Relaxed structures from a DFT study of O on C's site at the 30° Shockley partial in C (Fd-3m)

They can include metastable forms and reference structures, such as a clean host or a free molecule. Learned potentials proposed many of the starting structures, and made any amorphous part.

The defect in the dipole's cell (C575O), relaxed in r2SCAN:
576
Lattice="13.4648 -12.3769 0.6472 12.7765 12.3769 -0.4994 0 0 10.0687" pbc="T T T"
C 7.856 5.922 -0.176
C 10.812 3.853 -0.057
C 16.62 4.381 -0.076
C 12.256 5.909 -0.054
C 16.61 5.912 -0.087
C 9.327 6.433 -0.11
C 18.055 6.43 -0.13
C 9.34 7.987 -0.091
C 9.402 1.784 -0.024
C 13.775 1.8 0.011
C 10.848 2.31 -0.017
C 15.211 2.32 -0.011
C 15.18 3.859 -0.044
C 12.266 4.368 -0.044
C 13.71 6.421 -0.049
C 13.719 7.961 -0.035
C 10.817 8.488 -0.042
C 15.17 8.47 -0.044
C 10.856 10.03 0.009
C 15.193 10.009 -0.007
C 12.331 10.545 0.033
C 8.116 -0.292 0.133
C 12.398 -0.262 0.084
C 9.508 0.237 0.076
C 8.142 -1.854 0.206
C 18.381 -4.357 0.309
C 6.736 -3.943 0.311
C 6.735 -2.456 0.302
C 5.28 -4.43 0.373
C 19.854 -3.827 0.381
C 19.855 -2.25 0.371
C 3.851 -1.86 0.468
C 21.377 -1.769 0.609
C 3.886 -0.281 0.56
C 2.505 0.251 0.623
C 2.629 1.816 0.742
C 25.881 -0.264 0.763
C 24.462 0.265 0.8
C 4.13 2.318 0.804
C 21.508 -0.218 0.871
C 4.161 3.865 0.864
C 21.668 2.387 0.995
C 21.682 3.911 1.009
C 5.644 4.36 0.978
C 7.121 6.448 1.045
C 20.23 1.907 1.121
C 8.607 3.844 1.139
C 18.783 4.418 1.115
C 18.78 5.934 1.108
C 6.026 -0.437 1.202
C 7.182 1.746 1.155
C 8.638 2.296 1.187
C 17.37 2.343 1.21
C 13.002 3.854 1.224
C 17.348 3.88 1.174
C 10.07 4.366 1.179
C 14.448 4.37 1.215
C 10.062 5.915 1.168
C 14.437 5.908 1.205
C 11.526 6.425 1.199
C 15.884 6.422 1.185
C 11.539 7.969 1.218
C 15.889 7.954 1.194
C 13.002 8.479 1.235
C 14.572 -0.256 1.335
C 18.891 -0.208 1.328
C 11.657 0.252 1.333
C 16 0.267 1.313
C 11.593 1.795 1.267
C 15.944 1.812 1.252
C 13.035 2.313 1.258
C 13.037 10.022 1.277
C 14.494 10.537 1.279
C 11.75 -10.543 1.385
C 13.207 -10.028 1.386
C 13.239 -8.485 1.429
C 14.702 -7.974 1.446
C 13.234 -3.859 1.441
C 13.199 -2.318 1.408
C 10.288 -1.816 1.418
C 14.641 -1.8 1.401
C 10.227 -0.272 1.36
C 7.346 0.203 1.351
C 10.35 -7.96 1.47
C 10.353 -6.428 1.48
C 14.713 -6.43 1.465
C 11.801 -5.914 1.46
C 16.177 -5.918 1.497
C 11.788 -4.376 1.451
C 16.168 -4.37 1.487
C 8.886 -3.883 1.496
C 17.631 -3.847 1.528
C 8.861 -2.345 1.464
C 17.598 -2.299 1.482
C 19.055 -1.749 1.519
C 20.216 0.434 1.456
C 19.118 -6.449 1.62
C 7.455 -5.936 1.56
C 7.45 -4.417 1.556
C 6.009 -1.91 1.55
C 20.596 -4.362 1.689
C 4.557 -3.916 1.656
C 4.572 -2.393 1.671
C 22.079 -3.867 1.801
C 4.737 0.213 1.794
C 22.112 -2.322 1.862
C 23.615 -1.82 1.922
C 1.786 -0.271 1.862
C 0.37 0.258 1.898
C 23.742 -0.256 2.039
C 22.357 0.275 2.103
C 4.864 1.766 2.059
C 22.389 1.853 2.197
C 6.385 2.248 2.304
C 6.385 3.825 2.287
C 20.958 4.424 2.292
C 7.857 5.921 2.342
C 19.503 2.451 2.367
C 19.501 3.939 2.356
C 7.858 4.356 2.357
C 16.62 4.383 2.443
C 16.61 5.915 2.431
C 9.328 6.432 2.408
C 18.055 6.436 2.389
C 9.341 7.984 2.427
C 18.12 0.287 2.542
C 9.393 1.782 2.497
C 13.775 1.801 2.529
C 18.094 1.849 2.465
C 10.845 2.309 2.502
C 15.21 2.321 2.507
C 10.811 3.852 2.461
C 15.18 3.861 2.474
C 12.266 4.368 2.474
C 12.256 5.91 2.464
C 13.711 6.422 2.468
C 13.721 7.963 2.483
C 10.817 8.487 2.477
C 15.175 8.473 2.473
C 10.856 10.03 2.527
C 15.206 10.015 2.508
C 13.915 -10.55 2.63
C 12.402 -0.261 2.601
C 16.725 -0.242 2.593
C 9.468 0.24 2.607
C 13.832 0.257 2.582
C 12.328 10.545 2.552
C 11.049 -10.016 2.671
C 15.387 -10.035 2.655
C 11.07 -8.476 2.708
C 15.424 -8.492 2.706
C 12.521 -7.967 2.699
C 12.528 -6.427 2.714
C 13.982 -5.914 2.719
C 9.617 -4.387 2.742
C 13.97 -4.373 2.71
C 11.057 -3.865 2.71
C 15.424 -3.857 2.723
C 11.025 -2.325 2.678
C 15.387 -2.315 2.684
C 8.119 -1.835 2.728
C 12.46 -1.805 2.655
C 16.832 -1.787 2.692
C 8.024 -0.301 2.662
C 16.899 -7.987 2.756
C 8.183 -6.437 2.794
C 16.911 -6.435 2.775
C 9.628 -5.919 2.752
C 18.383 -5.922 2.842
C 18.381 -4.359 2.826
C 6.716 -3.899 2.833
C 6.701 -2.354 2.824
C 5.276 -4.418 2.892
C 19.858 -3.83 2.896
C 19.861 -2.261 2.879
C 3.886 -1.859 2.983
C 21.399 -1.778 3.11
C 3.99 -0.302 3.065
C 2.551 0.246 3.124
C 20.267 0.431 3.208
C 25.877 -0.263 3.286
C 21.589 -0.224 3.319
C 24.465 0.265 3.321
C 2.64 1.811 3.254
C 4.134 2.31 3.317
C 4.164 3.862 3.379
C 20.253 1.907 3.544
C 21.679 2.393 3.49
C 21.687 3.913 3.52
C 5.645 4.359 3.494
C 18.783 4.422 3.634
C 18.779 5.935 3.628
C 7.121 6.448 3.563
C 7.16 1.739 3.683
C 8.631 2.29 3.707
C 17.371 2.342 3.727
C 8.603 3.842 3.658
C 13.003 3.854 3.742
C 17.348 3.88 3.693
C 10.068 4.365 3.697
C 14.448 4.37 3.733
C 10.061 5.914 3.686
C 14.437 5.907 3.723
C 11.526 6.425 3.717
C 15.883 6.421 3.704
C 11.538 7.969 3.735
C 15.887 7.952 3.714
C 18.962 -0.202 3.774
C 11.661 0.252 3.844
C 15.993 0.266 3.832
C 11.594 1.796 3.783
C 15.944 1.812 3.771
C 13.036 2.314 3.776
C 13.002 8.479 3.752
C 13.037 10.023 3.793
C 14.496 10.537 3.794
C 11.752 -10.543 3.903
C 13.207 -10.027 3.905
C 13.239 -8.484 3.947
C 13.199 -2.318 3.926
C 10.29 -1.816 3.93
C 14.64 -1.8 3.919
C 10.234 -0.27 3.869
C 14.569 -0.256 3.856
C 7.27 0.201 3.937
C 10.352 -7.958 3.986
C 14.702 -7.973 3.964
C 10.355 -6.427 3.997
C 14.713 -6.428 3.983
C 11.801 -5.913 3.978
C 16.178 -5.916 4.014
C 11.788 -4.375 3.969
C 16.17 -4.367 4.004
C 8.887 -3.883 4.007
C 13.234 -3.859 3.959
C 17.635 -3.842 4.043
C 8.863 -2.345 3.976
C 17.606 -2.291 3.994
C 19.077 -1.738 4.022
C 19.118 -6.45 4.137
C 7.455 -5.936 4.069
C 7.451 -4.417 4.063
C 20.596 -4.362 4.205
C 4.553 -3.921 4.181
C 4.562 -2.401 4.209
C 5.983 -1.906 4.161
C 22.079 -3.866 4.318
C 22.112 -2.318 4.377
C 23.609 -1.817 4.44
C 1.794 -0.272 4.372
C 4.658 0.219 4.378
C 0.374 0.258 4.407
C 5.97 -0.434 4.525
C 23.716 -0.253 4.557
C 22.304 0.281 4.603
C 4.843 1.775 4.589
C 22.369 1.845 4.706
C 6.378 2.26 4.825
C 6.381 3.829 4.805
C 20.959 4.415 4.805
C 19.53 2.382 4.862
C 19.513 3.904 4.858
C 7.857 4.358 4.875
C 7.856 5.922 4.859
C 16.61 5.911 4.95
C 9.327 6.434 4.926
C 18.055 6.429 4.908
C 9.34 7.988 4.944
C 18.187 0.289 5.038
C 9.402 1.784 5.011
C 13.776 1.8 5.048
C 18.118 1.832 4.971
C 10.848 2.311 5.018
C 15.212 2.32 5.025
C 10.812 3.853 4.978
C 15.181 3.859 4.992
C 12.267 4.368 4.991
C 16.621 4.38 4.96
C 12.256 5.91 4.982
C 13.71 6.421 4.986
C 13.719 7.961 5.001
C 10.816 8.49 4.994
C 15.169 8.47 4.992
C 10.855 10.033 5.044
C 15.193 10.01 5.028
C 13.916 -10.551 5.145
C 12.399 -0.262 5.121
C 16.755 -0.24 5.09
C 9.508 0.238 5.111
C 13.832 0.257 5.102
C 12.328 10.546 5.069
C 11.039 -10.021 5.186
C 15.388 -10.037 5.171
C 11.067 -8.48 5.224
C 15.425 -8.492 5.222
C 12.519 -7.968 5.216
C 12.528 -6.427 5.232
C 13.983 -5.914 5.236
C 13.972 -4.372 5.227
C 11.055 -3.865 5.228
C 15.427 -3.855 5.239
C 11.023 -2.325 5.196
C 15.392 -2.312 5.199
C 8.142 -1.854 5.241
C 12.459 -1.805 5.173
C 16.842 -1.782 5.202
C 8.116 -0.292 5.168
C 16.9 -7.989 5.272
C 8.181 -6.438 5.31
C 16.912 -6.435 5.291
C 9.626 -5.919 5.269
C 9.615 -4.387 5.259
C 18.382 -4.357 5.342
C 6.736 -3.943 5.347
C 6.735 -2.456 5.338
C 18.383 -5.922 5.358
C 5.28 -4.431 5.41
C 19.857 -3.825 5.411
C 19.862 -2.25 5.391
C 3.851 -1.86 5.503
C 21.386 -1.77 5.626
C 3.885 -0.282 5.595
C 2.504 0.251 5.659
C 25.874 -0.263 5.803
C 21.529 -0.222 5.839
C 24.452 0.266 5.836
C 2.628 1.816 5.777
C 4.129 2.318 5.839
C 4.161 3.865 5.899
C 21.667 2.379 6.008
C 21.681 3.903 6.035
C 5.644 4.361 6.013
C 20.25 0.407 6.063
C 20.249 1.863 6.089
C 18.791 4.399 6.147
C 18.784 5.923 6.145
C 7.121 6.45 6.08
C 6.026 -0.437 6.236
C 7.182 1.746 6.19
C 8.638 2.296 6.222
C 17.383 2.334 6.237
C 8.606 3.845 6.174
C 17.354 3.871 6.208
C 10.069 4.367 6.214
C 14.45 4.369 6.25
C 10.061 5.916 6.203
C 14.438 5.907 6.24
C 11.526 6.426 6.234
C 15.885 6.421 6.22
C 15.889 7.953 6.23
C 18.966 -0.208 6.319
C 16.017 0.267 6.343
C 11.593 1.795 6.302
C 15.954 1.809 6.285
C 13.037 2.313 6.294
C 13.003 3.854 6.26
C 11.537 7.97 6.253
C 13.001 8.48 6.27
C 13.035 10.023 6.313
C 14.492 10.537 6.314
C 11.745 -10.544 6.418
C 13.204 -10.029 6.422
C 13.201 -2.318 6.443
C 14.645 -1.799 6.434
C 10.227 -0.272 6.396
C 14.583 -0.256 6.372
C 7.346 0.203 6.386
C 11.658 0.251 6.369
C 13.238 -8.486 6.464
C 10.348 -7.963 6.502
C 14.702 -7.974 6.481
C 10.353 -6.43 6.514
C 14.713 -6.429 6.5
C 11.8 -5.914 6.494
C 16.178 -5.916 6.531
C 11.788 -4.376 6.486
C 16.17 -4.367 6.52
C 8.886 -3.884 6.53
C 13.235 -3.859 6.476
C 8.861 -2.346 6.499
C 17.607 -2.292 6.509
C 10.288 -1.816 6.453
C 19.07 -1.739 6.536
C 7.456 -5.941 6.594
C 7.45 -4.419 6.591
C 17.634 -3.842 6.559
C 6.009 -1.91 6.585
C 19.118 -6.448 6.655
C 20.595 -4.357 6.722
C 4.557 -3.918 6.692
C 4.572 -2.394 6.707
C 22.076 -3.861 6.836
C 4.737 0.213 6.829
C 22.107 -2.308 6.888
C 1.783 -0.271 6.899
C 0.365 0.258 6.935
C 23.61 -1.815 6.96
C 23.723 -0.255 7.09
C 22.306 0.285 7.116
C 4.864 1.766 7.094
C 22.368 1.845 7.22
C 6.385 2.249 7.338
C 6.384 3.826 7.321
C 20.958 4.41 7.323
C 19.521 2.381 7.389
C 19.513 3.904 7.389
C 7.858 4.357 7.392
C 7.856 5.922 7.376
C 9.327 6.434 7.443
C 18.058 6.429 7.423
C 9.393 1.782 7.531
C 18.112 1.833 7.497
C 10.845 2.308 7.536
C 15.216 2.318 7.54
C 10.811 3.852 7.496
C 15.183 3.858 7.508
C 12.266 4.367 7.508
C 16.624 4.378 7.475
C 12.256 5.91 7.498
C 16.612 5.911 7.465
C 13.711 6.422 7.502
C 9.339 7.989 7.461
C 13.721 7.963 7.517
C 10.815 8.489 7.512
C 15.175 8.473 7.508
C 15.206 10.014 7.542
C 12.406 -0.261 7.636
C 16.758 -0.243 7.623
C 9.468 0.24 7.642
C 13.839 0.256 7.616
C 18.183 0.288 7.571
C 13.779 1.799 7.563
C 10.852 10.032 7.563
C 12.325 10.546 7.588
C 13.912 -10.551 7.665
C 11.038 -10.021 7.705
C 15.385 -10.035 7.69
C 11.065 -8.481 7.741
C 15.423 -8.491 7.74
C 12.518 -7.969 7.733
C 12.527 -6.428 7.748
C 13.972 -4.372 7.744
C 11.056 -3.867 7.744
C 11.026 -2.326 7.712
C 15.392 -2.313 7.717
C 12.461 -1.805 7.689
C 16.842 -1.785 7.721
C 8.024 -0.301 7.696
C 16.899 -7.987 7.79
C 8.182 -6.445 7.828
C 16.912 -6.433 7.809
C 9.627 -5.923 7.786
C 13.982 -5.914 7.753
C 9.617 -4.39 7.776
C 15.427 -3.855 7.756
C 8.119 -1.836 7.762
C 18.383 -5.92 7.876
C 5.277 -4.422 7.926
C 18.382 -4.354 7.859
C 6.717 -3.901 7.867
C 19.858 -3.824 7.931
C 6.702 -2.355 7.858
C 19.857 -2.246 7.906
C 3.886 -1.859 8.017
C 21.375 -1.765 8.144
C 3.99 -0.301 8.099
C 2.551 0.246 8.158
C 25.87 -0.263 8.325
C 2.64 1.811 8.288
C 21.581 -0.225 8.362
C 24.449 0.266 8.361
C 4.134 2.31 8.351
C 4.164 3.862 8.413
C 21.671 2.374 8.534
C 5.645 4.359 8.528
C 20.232 1.931 8.629
C 21.677 3.907 8.557
C 7.12 6.45 8.597
O 20.237 0.441 8.712
C 7.16 1.739 8.716
C 8.631 2.29 8.741
C 8.603 3.842 8.692
C 17.352 3.874 8.727
C 10.068 4.365 8.731
C 18.789 4.404 8.668
C 10.061 5.914 8.719
C 18.783 5.926 8.662
C 15.884 6.42 8.737
C 15.887 7.951 8.747
C 11.595 1.795 8.816
C 15.95 1.809 8.805
C 13.037 2.313 8.809
C 17.377 2.337 8.76
C 13.003 3.854 8.776
C 14.449 4.369 8.766
C 14.437 5.907 8.756
C 11.526 6.425 8.751
C 11.538 7.969 8.769
C 13.002 8.479 8.785
C 13.038 10.022 8.826
C 14.496 10.537 8.827
C 11.743 -10.544 8.938
C 13.203 -10.027 8.94
C 10.234 -0.271 8.902
C 14.578 -0.257 8.89
C 18.89 -0.212 8.86
C 11.662 0.251 8.877
C 16.009 0.265 8.865
C 13.237 -8.485 8.982
C 10.348 -7.966 9.021
C 14.701 -7.973 8.999
C 10.351 -6.431 9.032
C 14.713 -6.428 9.017
C 11.8 -5.916 9.012
C 16.178 -5.915 9.049
C 11.788 -4.377 9.003
C 16.17 -4.365 9.038
C 8.887 -3.885 9.041
C 13.234 -3.86 8.993
C 8.863 -2.346 9.01
C 13.2 -2.318 8.96
C 17.602 -2.288 9.03
C 10.289 -1.816 8.964
C 14.643 -1.8 8.952
C 7.27 0.201 8.97
C 7.456 -5.941 9.102
C 7.451 -4.42 9.096
C 17.637 -3.841 9.078
C 19.084 -1.737 9.068
C 19.118 -6.449 9.171
C 20.594 -4.358 9.24
C 4.553 -3.921 9.213
C 4.562 -2.401 9.242
C 5.983 -1.907 9.195
C 22.074 -3.861 9.353
C 22.103 -2.308 9.418
C 1.795 -0.272 9.404
C 4.659 0.219 9.412
C 0.375 0.258 9.44
C 23.603 -1.817 9.479
C 5.97 -0.434 9.559
C 23.702 -0.254 9.606
C 4.843 1.776 9.622
C 22.272 0.292 9.67
C 22.361 1.85 9.755
C 6.381 3.829 9.839
C 20.958 4.415 9.845
C 6.378 2.26 9.859
C 19.522 2.374 9.934
C 19.514 3.907 9.909
C 7.857 4.358 9.909
C 18.105 1.837 10.018
C 16.75 -0.245 10.14
C 13.832 0.256 10.133
C 18.182 0.295 10.107
C 13.916 -10.551 10.179
C 11.037 -10.021 10.225
C 15.389 -10.037 10.204
C 11.023 -2.325 10.229
C 15.389 -2.313 10.234
C 12.458 -1.805 10.206
C 16.839 -1.786 10.243
C 11.064 -8.48 10.261
C 15.425 -8.492 10.255
C 12.518 -7.969 10.251
C 16.9 -7.989 10.306
C 8.181 -6.437 10.346
C 12.527 -6.428 10.266
C 16.912 -6.435 10.325
C 9.626 -5.92 10.304
C 13.982 -5.915 10.27
C 9.615 -4.387 10.293
C 13.971 -4.373 10.261
C 11.055 -3.866 10.262
C 15.426 -3.856 10.274
C 18.383 -5.922 10.393
